DFT results

Sr2MgAl3 (space group P63/mmc); r2SCAN meta-GGA; mass density 3.09 g cm⁻³; decomposition energy ΔE_d (compound minus competing phases) 33 meV atom⁻¹; E_coh 2.90 eV/atom; DOS(E_F) 0.58 per eV per atom
LiPb₂Br₅ (space group I4/mcm, #140); r2SCAN+rVV10; mass density 5.22 g cm⁻³; decomposition energy ΔE_d (compound minus competing phases) 77 meV atom⁻¹; E_coh 3.05 eV/atom
TlS (space group I4/mcm); GGA-PBE; mass density 7.04 g cm⁻³; decomposition energy ΔE_d (compound minus competing phases) 53 meV atom⁻¹; E_coh 2.74 eV/atom; vs measured: density = 7.61 g/cm³ (tetragonal)
NdAuAs₂ (space group Cmme, #67); r2SCAN+rVV10; mass density 9.13 g cm⁻³; decomposition energy ΔE_d (compound minus competing phases) 43 meV atom⁻¹; DOS(E_F) 0.31 per eV per atom